## unsupported (001) nanosheet comprising 6 cationic layers of orthorhombic Pca21-ZrO2, polar axis ∥ c, per 1×2 cell of 53 Å²: 2 OH⁻ on the positive face, 2 H⁺ on the negative face, 2 Sm-for-Zr substitutions, 1 O vacancy, with Sm in the surface cation layer at the negative end of the polarization
r2SCAN+rVV10 results
remark: not checked against measurements
ECN_av(Sm): 5.35
average Sm–ligand distance in the first coordination shell: 2.295 Å
average Bader charge on the samarium atoms: 2.15 e
distance between the two closest Sm atoms: 5.20 Å
minimum distance between Sm and the oxygen vacancy: 1.84 Å
mean bond-vector change far from the dopant atoms: 0.01 Å